First-principles data

Compound, Case, Method, Remark, Distance between the attacked As and the leaving Se [Å], Separation between the As under attack and the incoming molecule's F [Å], Distance between the attacking molecule's fluorine and the transferring hydrogen [Å], r(leaving Se···transferred H) [Å]
amorphous-phase As2Se3, "reaction As-Se + HF → As-F + H-Se of one molecule with one As-Se bond, pre-reaction complex, site: 2.43 Å As–Se bond selected for low product energy, As coordinated by 3 Se, leaving Se by 2 As, angle to the bond 88°", r²SCAN+rVV10, a learned potential made the glass, 2.43, 3.23, 0.96, 5.92